Simulation summary

1. Mg2SI2 (P-3c1): HSE06 calculated E_gap 3.49 eV
2. CdPt4S5 (I-4m2): HSE06 calculated E_gap 1.67 eV
3. Ti16Ge8O47Te (P1), no spin: HSE06 calculated E_gap 3.24 eV
4. LiVO2(OH)2 (C2): HSE06 calculated E_gap 5.28 eV